First-principles data

monoclinic zirconia, carbon–niobium complex (C_{O}–Nb_{Zr}), charge -2, spin 1/2, on the O site with 4 Zr at a mean 2.21 Å, about C1 symmetry, nucleus: Zr with 7 O at 2.06 to 2.27 Å, 3.46 Å from the atom with the most spin | hybrid DFT (HSE06) (remark: not checked against measurements) | quadrupole interaction constant eQV_zz/h for zirconium-91: -21.3 MHz | EFG asymmetry (Vxx − Vyy)/Vzz: 0.02